Calculated properties

bare Mo(110), ordered monolayer of the phosphonic acid C7H9O3P (R-PO(OH)2 → RPO3H* + ½ H2, R = benzyl), 4.77 molecules per nm², 2 per cell by optB88-vdW on rev-vdW-DF2 geometries (remark: not checked against measurements; noisy by about 0.05 eV) → bare-surface work function Φ<sub>0</sub> 4.85 eV
amorphous In-Zn oxide (In:Zn = 5:1), O atom (bonded to 3 In and 1 Zn at 1.91 to 2.26 Å), defect-free, quenched sample 6 by LAK on r2SCAN geometries (remark: such values missed their lab check; a learned potential made the glass) → ¹⁷O quadrupole coupling constant (C_Q) -1.83 MHz
Al(CH<sub>3</sub>CH(CH<sub>2</sub>)CH<sub>3</sub>)F<sub>2</sub> adsorbed on the Al-terminated (110) surface of D0₂₃ ZrAl<sub>3</sub> by detailed balance with unit sticking on RPBE//rev-vdW-DF2 (remark: the same calculation in rev-vdW-DF2 missed its lab check on binding energies) → log10 of the desorption rate constant in s⁻¹ at 200 °C 5.2, log10 of the desorption rate constant in s⁻¹ at 300 °C 7.4, log10 of the desorption rate constant in s⁻¹ at 400 °C 9.0
amorphous InGaZnO_x (In/Ga/Zn molar ratio 3/1/1), O atom (bonded to 2 In, 1 Ga and 2 Zn at 2.08 to 2.33 Å), defect-free, melt-quenched sample 8 by LAK on r2SCAN geometries (remark: such values missed their lab check; a learned potential made the glass) → ¹⁷O quadrupole coupling constant (C_Q) 1.98 MHz
monoclinic HfO<sub>2</sub> (P2<sub>1</sub>/c), defect pair of Ta substituting for Hf and Ca substituting for Hf, charge -2, spin 1/2, about C1 symmetry, nucleus: Hf with 7 O at 2.04 to 2.24 Å, 3.58 Å from the atom with the most spin by DFT-HSE06 (remark: hardly checked against measurements for such a metal; the isotropic part lacks core polarization) → Hf-177 isotropic HFCC 5.81 MHz, ¹⁷⁷Hf dipolar HFC A<sub>dip</sub> (A∥ = A<sub>iso</sub> + 2A_dip) -0.24 MHz
bare a-Al<sub>2</sub>O<sub>3</sub>, Cl atom (bonded to B, and to Al of the surface; one of 2 alike) of intact adsorbed BCl3, 0.90 nm⁻² coverage by HSE06 ΔSCF on r2SCAN+rVV10 geometries (remark: not checked against measurements; one small patch, and a learned potential made the glass; at best metastable, as a reacted form is lower; a bond of the surface opens) → Cl 2p3/2 binding energy shift relative to Cl bonded to B in gas-phase BCl<sub>3</sub> -1.35 eV
the product complex of the gas-phase ligand exchange PtH(CH3)(cod) + BH3 → PtH2(cod) + BH2CH3, singlet; cod: 1,5-cyclooctadiene by ωB97X-D3(BJ) → entropy change from the isolated reactants at 298 K and 1 bar -164.1 J/(mol K), internuclear distance R(Pt–B) of the additional bond between the two reactant fragments 2.25 angstrom, Mayer bond index of the additional Pt–B bond joining the two reactants 0.36, internuclear distance R(Pt–H) of the additional bond between the two reactant fragments 1.82 angstrom, Mayer bond index of the additional Pt–H bond joining the two reactants 0.36, sum of Hirshfeld atomic charges Σq over the fragment from reactant 1 0.27 e
zeta-Nb<sub>2</sub>O<sub>5</sub>, Cu substituting for Nb by DD-RSH-CAM (remark: less sure for a partly filled d or f shell; this method missed its lab check) → (+/3+) thermodynamic transition level above the valence band edge 1.64 eV, (+/3+) thermodynamic transition level below the conduction band edge 3.18 eV, (0/+) thermodynamic transition level above the valence band edge 1.93 eV, (0/+) thermodynamic transition level below the conduction band edge 2.89 eV, (3-/0) thermodynamic transition level above the valence band edge 2.39 eV, (3-/0) thermodynamic transition level below the conduction band edge 2.42 eV
hcp Co, Au–vacancy pair, minimum-energy geometry along the jump path by RPBE (remark: a rival form or path lies close; this method missed its lab check) → lowest eigenvalue of the elastic dipole tensor (positive for lattice expansion) 2.9 eV, P<sub>2</sub>, elastic dipole tensor eigenvalue with P<sub>1</sub> ≤ P<sub>2</sub> ≤ P<sub>3</sub> (positive for expansion) 5.2 eV, elastic dipole tensor, max. principal value (> 0 for expansion) 7.4 eV
H at an interstitial site near the interface between (001)-oriented bixbyite In<sub>2</sub>O<sub>3</sub> and an amorphous Al<sub>2</sub>O<sub>3</sub> overlayer, 2.6 Å into the bixbyite In2O3 from interface 2, bonded to 1 O at charge +1, bonded to 1 Al + 1 In at charge -1 by DFT-HSE06 (remark: one site in one model; shallow levels aren't counted) → lowest-energy charge state throughout the gap of In<sub>2</sub>O<sub>3</sub> (bixbyite) 1 e
amorphous InGaZnO_x (In/Ga/Zn molar ratio 1/4/1), H atom (nearest O at 0.966 and 2.48 Å; its O has Ga at 1.94 Å (which has 6 O), In at 2.28 Å (6 O)) at an O vacancy with one H 3.0 Å away (charge 0; as a hydroxyl; the missing O was bonded to 1 In and 2 Ga; the metals nearest to the vacant site are Ga at 1.4 Å, In at 1.7 Å, Ga at 1.7 Å, Ga at 3.3 Å and Ga at 3.4 Å) by DFT-r2SCAN (remark: not checked against measurements; a learned potential made the glass; it may ionize in a larger cell) → ¹H a<sub>iso</sub> -0.2 MHz, smallest-magnitude principal value of the ¹H hyperfine tensor -0.7 MHz, principal hyperfine parameter A<sub>ii</sub> of ¹H (second largest in magnitude) -1.6 MHz, principal value of A(¹H) with the largest magnitude 1.8 MHz
GaN, defect pair of a Ga vacancy and S substituting for N, charge +1, spin 3/2, about C3v symmetry, nucleus: N with 3 Ga at 1.93 to 1.94 Å, with the most spin, mean of 3 alike by DD-PBE0 on HSE06 geometries (remark: the ground state is unsure) → ¹⁴N Fermi contact hyperfine constant 11.2 MHz, dipolar hyperfine coupling T of ¹⁴N (A∥ = A<sub>iso</sub> + 2T) 12.7 MHz, C<sub>Q</sub>(¹⁴N) 4.10 MHz, net spin within the atom's Voronoi cell 0.834 electrons
gaseous EtCpH, name: 1-ethylcyclopentadiene by G0W0@ωB97X-D3(BJ)//ωB97X-D3(BJ) → binding energy of occupied level 1 counted down from the HOMO, degenerate levels counted once 8.2 eV, binding energy of occupied level 2 counted down from the HOMO, degenerate levels counted once 10.7 eV, binding energy of occupied level 3 counted down from the HOMO, degenerate levels counted once 11.8 eV, binding energy of occupied level 4 counted down from the HOMO, degenerate levels counted once 12.3 eV, binding energy of occupied level 5 counted down from the HOMO, degenerate levels counted once 12.6 eV, binding energy of occupied level 6 counted down from the HOMO, degenerate levels counted once 12.7 eV
amorphous InGaZnO_x (In/Ga/Zn molar ratio 5/1/3), Zn atom (neighbours O at 1.92, 1.95 and 1.98 Å; H at 1.77 Å; nearest metal In at 2.98 Å; 1.76 Å from the defect) at an O vacancy holding one H (charge -1; as H on metal; the missing O was bonded to 4 In; nearest metals In at 1.7 Å, In at 1.8 Å, In at 2.2 Å, In at 2.4 Å and Zn at 3.2 Å) by HSE06 on r2SCAN geometries (remark: such values missed their lab check; a learned potential made the glass; it may ionize in a larger cell; metals trap two of the electrons, and in HSE06 such forms are almost never as stable as charge +1) → QCC C_Q for Zn-67 19.3 MHz, EFG asymmetry parameter η 0.06
monoclinic P21/c HfO<sub>2</sub> with 6.25% cation-site Er doping and 1.56% of O sites vacant for charge compensation, in-plane lattice fixed to the polar phase's (111) plane at 0% biaxial strain, most stable orientation of this phase, one Hf<sub>30</sub>Er<sub>2</sub>O<sub>63</sub> special quasirandom structure by HSE06 on r2SCAN+rVV10 geometries (remark: not checked against measurements; the monoclinic phase is strongly distorted; 4f levels left out) → computed band gap (counting any defect levels) 5.52 eV
a single Sn adatom on Rh(110) by transition-state theory on r2SCAN+rVV10 with PBEsol's prefactor (remark: this method missed its lab check on barriers; the slab's magnetism may be an artefact) → k<sub>hop</sub> per path along the easiest direction (T = 25 °C) 360000 s⁻¹, k<sub>hop</sub> per path along the easiest direction (T = 100 °C) 7.9e+06 s⁻¹, k<sub>hop</sub> per path along the easiest direction (T = 250 °C) 2.7e+08 s⁻¹, k<sub>hop</sub> per path along the easiest direction (T = 400 °C) 1.9e+09 s⁻¹